Computed values

Ni$_9$Al$_3$C (P4/mmm), +1.2% biaxial strain parallel to (001) by GGA-PBE → strain component in the direction normal to (001) -1.470 %
Hf$_2$CN (P4/mmm), +1% biaxial strain parallel to (100) by GGA-PBE → unit-cell edge length c 4.635 angstrom, D$_{calc}$ 12.95 g/cm^3, mean NN distance 2.302 angstrom, shortest C–X distance (X in the first shell) 2.302 angstrom, longest C–X distance (X = first-shell neighbor) 2.317 angstrom, strain component in the direction normal to (100) -0.504 %
Cd5BeSe6 (P-3m1) by GGA-PBEsol → formation energy per atom -0.41 eV atom⁻¹
Hf$_2$ZrGe$_3$N$_8$ (P1) by GGA-PBEsol → volume 12.4 Å³/atom
ZnSiO3 (R32) by GGA-PBEsol → bulk modulus 231 GPa [measured: ZnSiO3 (ilmenite): bulk modulus = 216 GPa (K' assumed 4, static compression XRD)]
Ni2BiBr (P-4m2) by GGA-PBEsol → volume 20.9 Å³/atom
Sc2Se2Te (R-3m) by DFT-LDA → harmonic mean of the directional hole effective masses 0.226 m0, VRH shear modulus G 23.48 GPa, Hill-averaged Young's modulus 59.28 GPa, c$_{11}$ 98.63 GPa, c$_{12}$ 28.48 GPa
KLaTi$_2$O$_6$ (P4/mmm) by GGA-PBE → cell length a 3.933 angstrom, unit-cell edge length c 7.886 angstrom, D$_{calc}$ 5.032 g/cm^3, mean NN distance 2.115 angstrom